Computed values

Q: What does MACE-MPA-0 (machine-learned potential) give for Zr4In2BO (P-3m1)?
A: The lowest optical phonon at the zone centre (negative if imaginary) is 52.99 cm⁻¹.

Task: estimate the LAK result for RbCd$_3$ZnPAs$_2$ (#25).
Answer: volume 26.7 Å³/atom

Task: estimate the PBEsol on HSE06 bands + SOC result for MgCdS$_2$ (#115).
Answer: electron mobility at 300 K (mean over directions) 248.2 cm²/(V s), electron mobility at 300 K (in the basal plane) 250.6 cm²/(V s), electron mobility at 300 K (along c) 243.5 cm²/(V s), hole mobility at 300 K (mean over directions) 19.10 cm²/(V s), hole mobility at 300 K (in the basal plane) 20.15 cm²/(V s) and hole mobility at 300 K (along c) 17.01 cm²/(V s)

Task: estimate the HSE06 hybrid DFT result for InBiS$_4$ (#13).
Answer: energy of formation -0.22 eV/atom

Task: estimate the PET-OMat-S (machine-learned potential) result for NbMoAl$_{10}$ (#149).
Answer: shear modulus (Hill average) 90.24 GPa, Young's modulus (Hill average) 212.8 GPa, elastic constant C11 211.7 GPa, elastic constant C12 47.40 GPa, elastic constant C13 62.41 GPa and elastic constant C33 228.5 GPa

Task: estimate the HSE06 hybrid DFT result for Ba$_2$LiAuAs$_2$ (#187).
Answer: lowest optical phonon at the zone centre (negative if imaginary) 58.84 cm⁻¹

Task: estimate the optB88-vdW result for W$_2$S$_3$Te (#6) (remark: doubtful: it includes the strain energy of another functional's geometry).
Answer: energy of formation -0.71 eV/atom

Q: What does PET-OMAD-S (machine-learned potential) give for Ga$_2$Te$_5$ (#87)?
A: The elastic constant C44 is 21.56 GPa, the Poisson's ratio (Hill average) is 0.123, the longitudinal speed of sound in a polycrystal is 2.928 km/s, the transverse speed of sound in a polycrystal is 1.919 km/s and the elastic Debye temperature is 201.5 K.